Computed values

Pb3HgS2Se2 in R3m, #160
functional: r²SCAN
remark: doubtful
CBM effective mass: 0.24 m₀

GaAlPAs in P3m1, +3% biaxial strain in the (0001) plane, other dimensions held
functional: GGA-PBEsol
CBM effective mass: 0.08 m₀

ordered In0.5Al0.5Sb in R3m, #160, under biaxial strain of +2% in the (0001) plane, other dimensions fixed
functional: mBJ
CBM effective mass: 0.06 m₀

Ca5Se2I6 in C2/m, #12
functional: rev-vdW-DF2
CBM effective mass: 0.65 m₀

C16H12N2O8PtS4 in P-1, #2
functional: rVV10
CBM effective mass: 1.45 m₀

CuCrS2 in P6_3/mmc, #194
functional: GGA-PBEsol
CBM effective mass: 0.73 m₀

LiIn2Se3I in Cm
functional: r²SCAN
CBM effective mass: 0.24 m₀

Hf3Si3N8 in R3, #146
functional: MS2
CBM effective mass: 0.97 m₀

Sn2ZrSSe5 in P3m1, #156
functional: optB86b-vdW
CBM effective mass: 0.43 m₀

PbCd3Te4 in R3m, #160, with the lattice vectors of PbZn3Te4
functional: SCAN+rVV10
CBM effective mass: 0.45 m₀

ordered CuIn0.5Al0.5S1.5Te0.25Se0.25 in P1, #1, under 2 GPa
functional: GGA-PBEsol
CBM effective mass: 0.13 m₀

Sr2SiS4 in P2_1/m, #11
functional: GLLB-SC
CBM effective mass: 0.97 m₀

Li2CN2 in I4/mmm, +1% biaxial strain in the (001) plane
functional: LDA
CBM effective mass: 0.71 m₀

Sc2S2Te in Immm, #71, (001) biaxial strain, ε = -1.5%
functional: GGA-PBEsol
CBM effective mass: 0.49 m₀

Ba2AlTaO6 in Fm-3m, #225
functional: GGA-PBEsol
CBM effective mass: 0.84 m₀

LiZn2AlSe4 in I-4, on the lattice of LiCd2AlSe4
functional: GGA-PBEsol
CBM effective mass: 0.15 m₀

CO2 in Pbcn, -2.25% biaxial strain in the (100) plane, other dimensions held
functional: r2SCAN+D3(BJ)
CBM effective mass: 0.71 m₀

MgWN2 in P6_3/mmc, #194, (0001) biaxial strain, ε = -1%
functional: mBJ
CBM effective mass: 0.68 m₀

Mg3Zn3Se4Te2 in P3m1, #156
functional: r²SCAN
CBM effective mass: 0.20 m₀

C4H8N2O3 in P2_1, #4, under 2 GPa
functional: SCAN
CBM effective mass: 2.69 m₀

K2CdTiO4 in I-4, #82, [001]–[110] shear strain: +1.12%
functional: mBEEF
CBM effective mass: 0.73 m₀

CaNb2S6 in C2/m, #12
functional: r²SCAN
CBM effective mass: 1.11 m₀

ordered Cd0.5Hg0.5S in Pna2_1, #33, (001) biaxial strain, ε = +1.5%
functional: mTASK
CBM effective mass: 0.16 m₀

BeNa2F4 in I-42m, #121
functional: r2SCAN+D3(BJ)
CBM effective mass: 0.62 m₀

ZrS3 in P2_1/m, #11
functional: r2SCAN+D3(BJ)
CBM effective mass: 0.80 m₀

LiTaS3 in Pnma, #62, under biaxial strain of +3% in the (010) plane, other dimensions fixed
functional: GGA-PBEsol
CBM effective mass: 0.72 m₀

α-Al4SiC4, under 1.5 GPa
functional: HSE
CBM effective mass: 0.32 m₀

C10H22MgN4O16P4 in P-1, #2, under 2 GPa
functional: HSE06+D3(BJ)
remark: doubtful
CBM effective mass: 6.56 m₀

LuAgS2 in I4_1md, #109
functional: HSE
CBM effective mass: 0.27 m₀

BaS in Pm-3m, at 6 GPa
functional: LDA
CBM effective mass: 0.31 m₀

Cs2ScAgF6 in Fm-3m, #225
functional: r²SCAN
CBM effective mass: 0.60 m₀

Rb3KCu2Sb2 in Pm
functional: mBJ
CBM effective mass: 0.52 m₀